Computed values

Zr-In-Al compound ZrIn₂Al in I4̄m2 by r²SCAN -> zirconium 4d occupation number per atom 3.3, zirconium 4d band centre (filled states only, Fermi level at zero) -1.67 eV, indium 5s occupation number per atom 1.1, indium 5s band centre (filled states only, Fermi level at zero) -5.55 eV, indium 5p occupation number per atom 2.0, indium 5p band centre (filled states only, Fermi level at zero) -3.24 eV